DFT results

Ag<sub>2</sub>BiO<sub>3</sub> in Pnn2, P-on-O substitution (site 1 of 3), 1 in 12 by DFT (PBEsol) → substitution energy 2.0 eV
TaSi<sub>2</sub> in P3<sub>2</sub>12, Sb-on-Ta substitution, 1 in 9 by HSE06 hybrid DFT (remark: doubtful: it includes the strain energy of another functional's geometry) → substitution energy 6.1 eV
Ba<sub>3</sub>HfTi<sub>2</sub>O<sub>9</sub> in P-3m1, vanadium-on-Ti substitution, 1 in 4 by DFT (PBEsol) (remark: doubtful: the cell's symmetry or starting geometry may have kept it from a lower structure) → substitution energy 2.4 eV
SrFeGa4 in Pmma, Si substituting for Ga (4-fold site), 1 in 16 by HSE06 hybrid DFT (remark: doubtful: it includes the strain energy of another functional's geometry) → substitution energy 0.1 eV